First-principles data

Q: What does HISS give for a regular Si-Si bond near the interface of Si4O5N2 on Si(001) (1.0 Å into the Si from interface 1, total charge 0, reaction: Si-Si + H2 → Si-H + H-Si) (remark: one path at one site in one model; not checked against measurements)?
A: The forward barrier height is 2.34 eV, the activation energy of the reverse reaction is 1.93 eV and the energy of reaction (final minus initial state) is 0.41 eV.

Task: estimate the HSE06 result for a regular Si-Si bond near the nitrided SiO2/Si(001) interface (1.2 Å into the Si from interface 1, total charge 0, reaction: Si-Si + HF → Si-F + H-Si) (remark: one path at one site in one model; not checked against measurements).
Answer: forward barrier height 1.68 eV, activation energy of the reverse reaction 1.81 eV and energy of reaction (final minus initial state) -0.12 eV

Q: What does HSE06 give for oxygen vacancy (V_O) in the vicinity of the Al2O3/Ge(001) interface (0.4 Å into the amorphous Al2O3 from interface 1, the upper (001) face of Ge against Al2O3, total charge +1, reaction: H in the O vacancy → the vacancy + H on a nearby anion) (remark: one path at one site in one model; an end point may not be fully relaxed; may include a change elsewhere in the stack; more than one step, with one saddle converged; not checked against measurements)?
A: The forward barrier height is 1.40 eV.

Task: estimate the HISS result for a Si dangling bond (backed by three Si, a centre of the Pb family) near the interface of HfO2/SiO2 stack on Si(110) (0.9 Å into the Si from interface 1, the upper (110) face of Si against SiO2, total charge 0, reaction: Si• + H2 → Si-H + H) (remark: one path at one site in one model; the released atom ends up bonded, not free; the same calculation in HSE06 missed its lab check).
Answer: forward barrier height 1.35 eV, activation energy of the reverse reaction 0.92 eV and energy of reaction (final minus initial state) 0.43 eV

Q: What does HSE06 give for a Si dangling bond with threefold C back-bonding near the nitrided SiO2/4H-SiC interfaces on the polar c-plane faces (0.7 Å into the 4H-SiC from interface 1, the Si face, (0001), of 4H-SiC against nitrided SiO2, total charge +1, reaction: Si-H + H on an anion → bare Si + H2) (remark: one path at one site in one model; this method missed its lab check)?
A: The forward barrier height is 1.16 eV, the activation energy of the reverse reaction is 0.09 eV and the energy of reaction (final minus initial state) is 1.08 eV.

Q: What does r²SCAN+rVV10 give for an O vacancy near the interface of amorphous SiO2 on amorphous InGaZnO4 (model 2) (5.4 Å into the amorphous SiO2 from interface 1, total charge 0, reaction: Si-Si + HCl → Si-Cl + H-Si) (remark: one path at one site in one model; may include a change elsewhere in the stack; not checked against measurements)?
A: The forward barrier height is 1.67 eV, the activation energy of the reverse reaction is 1.35 eV and the energy of reaction (final minus initial state) is 0.32 eV.

Task: estimate the HISS result for an O vacancy near the interface of SiO2 on Si-strained Si0.5Ge0.5(001) (0.9 Å into the Si0.5Ge0.5 from interface 1, total charge +1, reaction: Si-H-Si → Si-Si + H on a nearby anion) (remark: one path at one site in one model; not checked against measurements).
Answer: forward barrier height 2.01 eV, activation energy of the reverse reaction 1.14 eV and energy of reaction (final minus initial state) 0.87 eV

Task: estimate the HSE06+D3(BJ) result for V_S near the a-SiO2/1L-MoS2 interface (1.5 Å into the monolayer MoS2 from interface 1, total charge +2, reaction: H in the S vacancy + H on a nearby anion → the vacancy + H2) (remark: one path at one site in one model; the H2 is bound to the site; not checked against measurements).
Answer: forward barrier height 0.26 eV, activation energy of the reverse reaction 0.07 eV and energy of reaction (final minus initial state) 0.19 eV

Q: What does r2SCAN give for a regular Si-O bond near the interface of SiO2 on Si0.75Ge0.25(001) strained to Si (0.6 Å into the Si0.75Ge0.25 from interface 1, total charge 0, reaction: Si-O + H2O → Si-OH + H-O) (remark: one path at one site in one model; not checked against measurements)?
A: The forward barrier height is 1.64 eV.

Task: estimate the HSE06 result for a regular O atom near the interface of amorphous HfO2 on amorphous InGaZnO4 (2.0 Å into the amorphous InGaZnO4 from interface 2, total charge +1, reaction: O-H → H on another O, sought towards the channel's middle) (remark: one path at one site in one model; may include a change elsewhere in the stack; more than one step, with one saddle converged; not checked against measurements).
Answer: forward barrier height 0.97 eV and activation energy of the reverse reaction 1.47 eV

Task: estimate the r2SCAN result for an O vacancy near the interface of amorphous Al2O3 on amorphous InGaZnO4 (6.4 Å into the amorphous InGaZnO4 from interface 1, total charge +2, reaction: H in the O vacancy + H on a nearby anion → the vacancy + H2) (remark: one path at one site in one model; not checked against measurements).
Answer: forward barrier height 0.42 eV, activation energy of the reverse reaction 0.48 eV and energy of reaction (final minus initial state) -0.06 eV

Q: What does RPBE give for an O vacancy near the interface of Al2O3 on Si(001) (0.2 Å into the amorphous Al2O3 from interface 1, the upper (001) face of Si against Al2O3, total charge 0, reaction: among the atoms of the O vacancy + H2, a step that breaks Si-Si, Al-O, O-Al, O-Al and H-H and forms Si-H, Si-H, Si-H and Al-H) (remark: one path at one site in one model; a more direct path may be much lower; not checked against measurements)?
A: The forward barrier height is 1.70 eV and the activation energy of the reverse reaction is 1.08 eV.